Calculated properties

At the DFT-r2SCAN level, La₃Zn (Pm-3m) shows a mean atomic volume of 30.3 A^3/atom.